optPBE-vdW gives ordered Ba2Sn0.5Ge0.5Bi2 [Cm] ((010) in-plane biaxial strain of +1.2%) an E_strained − E_unstrained of 1.394 meV atom⁻¹ and an average in-plane stress (tensile positive) of 0.530 GPa. SCAN gives Fe6GaGe [P-6m2] an optical reflectivity at a wavelength of 589 nm of 57.02 %, a n at 589 nm of 3.319, an imaginary refractive index (589 nm) of 3.498, a n at 193 nm of 2.063 and an imaginary refractive index (193 nm) of 2.106. r²SCAN predicts that RbLiCuAs [P21/m] has a cell volume per atom of 25.5 A^3/atom. rVV10 gives CoC4N2H4Br2 [Cmmm] (on the lattice of CoC4N2H4Cl2) a density of electronic states g(E) within roughly 0.4 eV on either side of the Fermi level of 0.115 states/eV per atom, a spin polarization near the Fermi level of 62.89 % and a max. atomic spin moment m_s of 0.836 Bohr magnetons.